{"formula": "TaWMo3N5", "sg": "P3m1", "xc": "GGA-PBEsol", "theoretical density [g/cm^3]": 11.90, "mean nearest-neighbour distance [Å]": 2.162, "unit-cell parameter a [Å]": 2.864, "unit cell dimension c [Å]": 14.19, "average distance from the N site to its 6 nearest neighbors [Å]": 2.179}
{"formula": "SnHg₃S₃Te", "sg": "Pmm2, no. 25", "xc": "GGA-PBEsol", "theoretical density [g/cm^3]": 8.563, "mean nearest-neighbour distance [Å]": 2.740, "unit-cell parameter a [Å]": 4.026, "b [Å]": 5.595, "unit cell dimension c [Å]": 8.130, "average distance from the Sn site to its 6 nearest neighbors [Å]": 2.838}